{"compound": "B1 magnesia", "system": "V_Mg-V_O, q = -2", "method": "r2SCAN", "remark": "leaves out electrons in basins with no nucleus", "Mg Bader charge averaged over 4 atoms located 2.3 Å from the center of the defect [e]": 1.62, "O Bader charge averaged over 4 atoms located 2.5 Å from the center of the defect [e]": -1.65, "Bader charge on a single Mg atom at 3.1 Å from the defect centre, the lower of 2 distinct values there [e]": 1.61, "q_Bader(Mg) at 3.1 Å from the defect centre (mean of 3 atoms, higher-valued of 2 distinct sets there) [e]": 1.67, "Bader charge of one O atom 3.3 Å from the defect center [e]": -1.64, "Mg Bader charge averaged over 3 atoms located 3.7 Å from the center of the defect [e]": 1.67}